Calculated properties

Task: estimate the r²SCAN+rVV10 on rescaled PBEsol geometries result for the [-12-10] step on the (10-10) surface of hexagonal Co (cobalt metal) in P6_3/mmc (unreconstructed, terrace ending in a close pair of planes, one layer high, from the vicinal (30-31) surface with terraces 11.9 Å wide, second lowest-energy edge termination in PBEsol, whose least coordinated atom is Co with 6 neighbours) (remark: such dipoles came out smaller than the few measured ones).
Answer: step dipole moment per period (positive if it lowers the work function) 0.237 D

Q: What does RPBE on rescaled PBEsol geometries give for the [1-12] step on the (110) surface of cubic Rh (elemental rhodium) in Fm-3m (unreconstructed, one layer high, from the vicinal (7 5 -1) surface with terraces 6.5 Å wide) (remark: rough, as it depends on the slab's thickness; such dipoles came out smaller than the few measured ones)?
A: The step dipole moment per period (positive if it lowers the work function) is -0.026 D.

Q: What does RPBE on rescaled PBEsol geometries give for the type A step edge (close-packed, square-microfaceted) on the titanium-terminated (111) face of cubic TiN (titanium(III) nitride) in Fm-3m (unreconstructed, one layer high, from the vicinal (335) surface with terraces 9.5 Å wide, lowest-energy edge termination in PBEsol at midway chemical potentials, whose least coordinated atom is N with 3 neighbours, with 1.3 more N atoms per period than the crystal and its terraces would have) (remark: such dipoles came out smaller than the few measured ones)?
A: The step dipole moment per period (positive if it lowers the work function) is 0.319 D.

Q: What does RPBE on rescaled PBEsol geometries give for the step running along [01-1] that results from misorientation towards (111) on the (211) surface of cubic W (wolfram) in Im-3m (unreconstructed, one layer high, from the vicinal (322) surface with terraces 9.1 Å wide) (remark: such dipoles came out smaller than the few measured ones)?
A: The step dipole moment per period (positive if it lowers the work function) is 0.166 D.

Q: What does RPBE on rescaled PBEsol geometries give for the step along [1-11] on the (110) surface of WSi2 (C11b structure, unreconstructed, one layer high, from the vicinal (4 3 -1) surface with terraces 13.7 Å wide, third lowest-energy edge termination in PBEsol at midway chemical potentials, whose least coordinated atom is W with 5 neighbours, with 1 fewer Si atom per period than the crystal and its terraces would have) (remark: such dipoles came out smaller than the few measured ones)?
A: The step dipole moment per period (positive if it lowers the work function) is 0.380 D.